First-principles data

r2SCAN predicts that orthorhombic Mg2Cu3PtZn6 [Imm2, #44] has an average distance between Cu and its 6 nearest neighbours of 2.529 Å.